Task: estimate the HSE06 result for Sc<sub>3</sub>Ag<sub>2</sub> (I4/mmm).
Answer: lowest optical-branch frequency at the BZ center (negative for an imaginary mode) 84.89 1/cm

Q: What does PET-OMat-S (machine-learned potential) give for HfTi2Pd4Sb4 (Ama2)?
A: The lowest optical-branch frequency at the BZ center (negative for an imaginary mode) is 53.14 1/cm.

Task: estimate the r2SCAN result for SiO<sub>2</sub> (Ia-3d) (biaxial ε<sub>∥</sub> = +0.75%, (111) plane).
Answer: lowest optical-branch frequency at the BZ center (negative for an imaginary mode) 21.55 1/cm

Task: estimate the PET-OMat-S (machine-learned potential) result for UPAs (P4/nmm).
Answer: lowest optical-branch frequency at the BZ center (negative for an imaginary mode) 72.21 1/cm

Q: What does rVV10 give for Si<sub>6</sub>H<sub>16</sub>O<sub>4</sub>P<sub>2</sub> (P-1)?
A: The lowest optical-branch frequency at the BZ center (negative for an imaginary mode) is 36.96 1/cm.

Q: What does PET-OMat-S (machine-learned potential) give for Pd<sub>2</sub>BiSbAs<sub>2</sub> (P2<sub>1</sub>)?
A: The lowest optical-branch frequency at the BZ center (negative for an imaginary mode) is 51.06 1/cm.

Q: What does HSE06 give for CdTiGa2 (P4/mmm)?
A: The lowest optical-branch frequency at the BZ center (negative for an imaginary mode) is 115.5 1/cm.

Task: estimate the PET-OMAD-S (machine-learned potential) result for Sr3Ag2Zn2As4 (P-3m1).
Answer: lowest optical-branch frequency at the BZ center (negative for an imaginary mode) 41.01 1/cm

Q: What does rVV10 give for C16H22O8 (P-1)?
A: The lowest optical-branch frequency at the BZ center (negative for an imaginary mode) is 49.07 1/cm.

Q: What does rVV10 give for C<sub>6</sub>H<sub>9</sub>FO<sub>4</sub> (P2<sub>1</sub>2<sub>1</sub>2<sub>1</sub>) (under 4 GPa)?
A: The lowest optical-branch frequency at the BZ center (negative for an imaginary mode) is 51.59 1/cm.

Task: estimate the SevenNet-0 (machine-learned potential) result for TiSiC<sub>2</sub> (R3m).
Answer: lowest optical-branch frequency at the BZ center (negative for an imaginary mode) 17.29 1/cm

Q: What does PET-OMAD-S (machine-learned potential) give for CsBaP (F-43m)?
A: The lowest optical-branch frequency at the BZ center (negative for an imaginary mode) is 74.54 1/cm.

Q: What does MACE-MPA-0 (machine-learned potential) give for W5Te8 (C2/m)?
A: The lowest optical-branch frequency at the BZ center (negative for an imaginary mode) is -29.93 1/cm.

Q: What does MACE-MPA-0 (machine-learned potential) give for Au<sub>4</sub>AgCuAl<sub>2</sub> (R-3m)?
A: The lowest optical-branch frequency at the BZ center (negative for an imaginary mode) is 31.30 1/cm.

Q: What does PET-OMat-S (machine-learned potential) give for Co<sub>3</sub>Cu<sub>3</sub>Bi<sub>2</sub> (Amm2)?
A: The lowest optical-branch frequency at the BZ center (negative for an imaginary mode) is 52.64 1/cm.

Task: estimate the HISS result for RhTi<sub>4</sub>Al<sub>5</sub> (P4/mmm).
Answer: lowest optical-branch frequency at the BZ center (negative for an imaginary mode) 83.62 1/cm

Q: What does PBEsol give for Pd<sub>7</sub>PbSb<sub>2</sub> (Fmmm) (remark: doubtful: it relaxed to a cell whose proportions differ from the given one's by over 8%)?
A: The lowest optical-branch frequency at the BZ center (negative for an imaginary mode) is 60.35 1/cm, the reflectivity R(λ = 589 nm) is 60.58 %, the real part of the complex refractive index at 589 nm is 2.413, the absorption index k at 589 nm is 3.583, the real part of the complex refractive index at 193 nm is 1.328 and the absorption index k at 193 nm is 1.728.

Task: estimate the MACE-MPA-0 (machine-learned potential) result for Ge6SSeTe4 (#164).
Answer: lowest optical-branch frequency at the BZ center (negative for an imaginary mode) -85.83 1/cm

Task: estimate the MACE-MPA-0 (machine-learned potential) result for ZrCrAl<sub>6</sub> (P4/mmm).
Answer: lowest optical-branch frequency at the BZ center (negative for an imaginary mode) 144.5 1/cm

Task: estimate the r2SCAN+D3(BJ) result for NaLiV<sub>2</sub>S<sub>4</sub> (P-3m1).
Answer: lowest optical-branch frequency at the BZ center (negative for an imaginary mode) 72.94 1/cm

Task: estimate the PBEsol result for ScInAl<sub>2</sub>N<sub>4</sub> (P3m1).
Answer: lowest optical-branch frequency at the BZ center (negative for an imaginary mode) 84.06 1/cm, ε<sub>∞</sub> (isotropic average) 5.942 and orientationally averaged refractive index in the long-wavelength limit 2.438

Task: estimate the MACE-MPA-0 (machine-learned potential) result for CuIn<sub>2</sub>S<sub>4</sub> (I-4).
Answer: lowest optical-branch frequency at the BZ center (negative for an imaginary mode) 73.78 1/cm

Task: estimate the HSE06 result for MgSc<sub>2</sub>Rh (P4/mmm).
Answer: lowest optical-branch frequency at the BZ center (negative for an imaginary mode) 130.8 1/cm

Q: What does MACE-MPA-0 (machine-learned potential) give for Fe<sub>5</sub>CoNi (R3m)?
A: The lowest optical-branch frequency at the BZ center (negative for an imaginary mode) is 40.44 1/cm.

Task: estimate the HSE06 result for Ti<sub>3</sub>SnN (Cmcm).
Answer: lowest optical-branch frequency at the BZ center (negative for an imaginary mode) 100.6 1/cm

Q: What does SevenNet-l3i5 (machine-learned potential) give for Nb2Co4Si3 (P-3m1) (remark: doubtful: it relaxed to a cell whose proportions differ from the given one's by over 8%)?
A: The lowest optical-branch frequency at the BZ center (negative for an imaginary mode) is -79.74 1/cm.

Task: estimate the rev-vdW-DF2 result for Al<sub>3</sub>Se<sub>2</sub>S (P3m1).
Answer: lowest optical-branch frequency at the BZ center (negative for an imaginary mode) 18.27 1/cm

Q: What does PBEsol give for YAlC (Cmcm)?
A: The lowest optical-branch frequency at the BZ center (negative for an imaginary mode) is 158.3 1/cm.

Task: estimate the PET-OMat-S (machine-learned potential) result for CoNiAl<sub>2</sub> (Fm-3m).
Answer: lowest optical-branch frequency at the BZ center (negative for an imaginary mode) 190.3 1/cm

Task: estimate the MACE-MPA-0 (machine-learned potential) result for Sr<sub>3</sub>Cu<sub>2</sub>Zn<sub>2</sub>Sb<sub>4</sub> (P-3m1).
Answer: lowest optical-branch frequency at the BZ center (negative for an imaginary mode) 29.37 1/cm

Q: What does SOGGA give for PbZnTe<sub>2</sub> (P4/mmm)?
A: The lowest optical-branch frequency at the BZ center (negative for an imaginary mode) is -68.32 1/cm.

Q: What does HSE06 give for Sc<sub>5</sub>NiAg<sub>4</sub> (P4/mmm)?
A: The lowest optical-branch frequency at the BZ center (negative for an imaginary mode) is 46.60 1/cm.